fluorine-terminated wurtzite ZnO(0001) with 5.6 F/nm² in bridging sites, after HF adsorption at 1.8 molecules/nm², 1.08 nm² cell / r2SCAN+rVV10 (remark: a rebuilt layer, which a real surface needn't reach; from a provisional projection; the polar slab has an unscreened field) / mean ICOHP per F–Zn bond for added F coordinated to 3 Zn and lying more than 0.6 Å below at least one of them: -1.03 eV / mean ICOBI per F–Zn bond for added F coordinated to 3 Zn and lying more than 0.6 Å below at least one of them: 0.10